Q: What does r²SCAN give for CuPt9Zr2 (space group P4/mmm)?
A: The interband ε2 at 0.5 eV is 51, the interband ε2 at 0.75 eV is 32, the interband ε2 at 1 eV is 26, the interband ε2 at 1.25 eV is 22, the interband ε2 at 1.5 eV is 30 and the interband ε2 at 2 eV is 36.

Task: estimate the r2SCAN+rVV10 result for KYPo2 (space group R-3m).
Answer: Y–Po nearest-neighbor distance 3.18 angstrom and K–Po nearest-neighbor distance 3.54 angstrom

Task: estimate the r²SCAN result for Zr3Mg (space group P4/mmm) (remark: metallic, and in good metals electrons carry most of the heat).
Answer: bulk-to-shear modulus ratio 2.03, longitudinal sound velocity 4.82 km s⁻¹, shear wave velocity 2.63 km s⁻¹, average sound velocity 2.93 km s⁻¹, θD 306 K and minimum lattice thermal conductivity 0.69 W m-1 K-1

Q: What does r2SCAN+rVV10 give for Mg3AcP3 (space group R-3)?
A: The heat of formation is -1.04 eV atom⁻¹.